Ni₄Cu [#87], (110) slab, 11.7 Å thick by vdW-DF-cx => work function φ 4.18 eV
TaNbW₂S₈ [#187], neutral vacant Ta site (Va(Ta)), 48-atom simulation cell by r2SCAN+D3(BJ) => average outward displacement of the defect's nearest neighbors 0.038 Å, largest host-atom relaxation distance 0.078 Å
CdZn4Te5 [I-4], (100) surface, 14.6 Å film by HISS+SOC => calculated bandgap 2.22 eV
Ba₆Sr₈Ca [#148], (101̄1) slab, 8.6 Å thick by TASK => work function φ 1.91 eV
Sr₂Rh₄AgSn₃ [#115] by hybrid DFT (HSE06) => N(E) within ~0.4 eV of EF 0.326 states/eV per atom
Ga₂AlBP₄ [#156], S atom occupying a P lattice site (S(P)) (next to 1 Al and 3 Ga), site fraction 1/16 by r2SCAN+rVV10 => substitution energy 0.25 eV
Rb₂MnCl₅Br [#107], neutral vacant Mn site (Va(Mn)), 36-atom simulation cell by DFT (r2SCAN) => net spin magnetisation per cell 9 Bohr magnetons, maximum spin magnetic moment on a single atom 3.141 Bohr magnetons
RhCo3Pt, (11-20) film, about 8 Å thick by HISS => N(E) within ~0.2 eV of EF 0.194 states/eV per atom, spin polarisation near the Fermi level 26.09 %, maximum spin magnetic moment on a single atom 2.343 Bohr magnetons
FeCu3PtPd4 [Fmm2] by DFT-PBEsol => N(E) within ~0.4 eV of EF 0.679 states/eV per atom, spin polarisation near the Fermi level -30.61 %, maximum spin magnetic moment on a single atom 3.158 Bohr magnetons, ΔH_mix relative to FePt₄Pd₄ (I4/mmm) and FeCu₄Pd₄ (I4/mmm) -21.57 meV atom⁻¹
SrHBr₂ [#6] by DFT-PBEsol => formation energy per atom -1.72 eV per atom
Hg4Po3Te [Pm-3m] by DFT (r2SCAN) => volume 30.0 A^3/atom
Ga₆P₂As₃Sb [#25], neutral antisite Sb on the P sublattice (Sb(P)), supercell size: 24 atoms, reference: pure elements by DFT (r2SCAN) => energy of formation 0.88 eV
Cu2ZnSnO4 [C2/m], neutral Zn vacancy, 32-atom cell by DFT (r2SCAN) => maximum spin magnetic moment on a single atom 0.236 Bohr magnetons
KAlSiO₄ [#82] by HSEsol => calculated widest gap in the density of states around EF 6.326 eV, calculated E_gap (HOMO-LUMO) 6.326 eV
PdN₂O₆ [#14], two-dimensional crystal, 1L by rVV10 => reciprocal of the direction-averaged inverse hole effective mass 3.421 m0
Hf₆GaP₂ [#189] by DFT-PBEsol (remark: without LO-TO splitting) => maximum zone-center phonon frequency (no LO-TO splitting) 311 1/cm
VWCr2 [Fm-3m], (110) surface, 6.2 Å film by DFT-PBEsol => surface energy 3.55 J/m^2
kesterite Cu₂ZnSnSe₄, B atom occupying a Sn lattice site (B(Sn)), site fraction 1/4 by hybrid DFT (HSE06) (remark: doubtful: it includes the strain energy of another functional's geometry) => substitution energy 1.91 eV
La₂Sb [#62], (001) slab, 10.5 Å thick by HSE12 (remark: doubtful: it includes the strain energy of another functional's geometry) => surface energy 0.84 J/m^2
ordered Sn₀.₅Ge₀.₁₈₇₅Si₀.₃₁₂₅ [#6], Ga atom occupying a Sn lattice site (Ga(Sn)) (site 2 of 8), site fraction 1/16 by DFT-PBEsol => N(E) within ~0.4 eV of EF 0.145 states/eV per atom
SrNiSi₂ [#11] by DFT-PBEsol => volume 17.8 A^3/atom
CsAuSe₃ [#15] by TASK => calculated bandgap 2.22 eV
ordered Sr₀.₇₅Ca₀.₂₅Al₂ [#156], Na atom occupying a Sr lattice site (Na(Sr)) (next to 12 Al and 4 Sr), site fraction 1/9 by DFT-PBEsol => substitution energy 0.91 eV
GaAl₂As₃ [#156], (112̄0) slab, 6.0 Å thick by DFT-PBEsol => electron affinity 5.06 eV